{"formula": "defect complex of an oxygen vacancy and an added hydrogen atom near the a-HfO₂/a-SiO₂ heterointerface", "case": "in the amorphous HfO₂, 1.2 Å away from interface 1", "xc": "HISS", "remark": "one site in one model; a metastable level in HSE06; the passivant doesn't stay bonded at the defect; includes a wider rearrangement of the stack; the same calculation in HSE06 missed its lab check", "+3/+2 CTL referenced to the VBM of amorphous HfO₂ [eV]": 5.08}